First-principles data

Calculations on the (11-20) CuSr2O2Br surface (space group R-3m, rhombohedral) (t_film = 4.0 Å) with r²SCAN yield a theoretical band gap of 1.95 eV.

Calculations on Bi_W in triclinic WCuO4 (1 out of 4) with N12 (remark: not the ground state; doubtful: it includes the strain energy of another functional's geometry) yield a substitution energy of 6.60 eV.

With r²SCAN, we obtain for the (100) Ga2AuMgBa surface (space group Imm2, orthorhombic) (t_film = 11.1 Å) a work function of 3.49 eV.

With r²SCAN, we obtain for Hg_Al (site 2 of 3) in Al3In4P3As4 (space group Cm, monoclinic) (1 out of 9) (remark: doubtful: the moment doesn't fit the electron count, so bands are partly filled on this k-mesh) a net spin moment of the cell of 0.555 μB and a largest spin moment on one atom of 0.108 μB.

With PBEsol, we obtain for a 2D form of ordered GeSe0.125S0.375Te0.5 (remark: doubtful) an electron affinity of 3.62 eV.

With PBEsol, we obtain for Ga_Ge in Sr3GeO5 (space group I4/mcm, tetragonal) (1 out of 4) a net spin moment of the cell of 1 μB and a largest spin moment on one atom of 0.220 μB.

With SevenNet-l3i5 (machine-learned potential), we obtain for Mn6MoCr3V2 (space group I4mm, tetragonal) a volume of 11.9 Å³/atom.

Calculations on the (10-10) TlYMg surface (space group P-62m, hexagonal) (t_film = 19.4 Å) with PBEsol yield a surface energy of 1.28 J/m2.

With r²SCAN, we obtain for the (110) NiPt2Mg8 surface (space group C2/m, monoclinic) (t_film = 8.5 Å) a work function of 3.54 eV.

Calculations on the (110) Ga4Co5Fe surface (space group P4/mmm, tetragonal) (t_film = 4.0 Å) with r²SCAN yield a net moment of 1.09 μB/atom.

Calculations on Al2Mo2Ti3C3 (space group R3m, rhombohedral) with r²SCAN+D3(BJ) yield a density of states within about 0.4 eV of the Fermi level of 0.430 states/eV per atom.

Calculations on the (100) ordered In0.5Al0.5As0.5Sb0.5 surface (space group Pmn2_1, orthorhombic) (t_film = 15.1 Å) with PBEsol yield an ionization energy of 4.91 eV.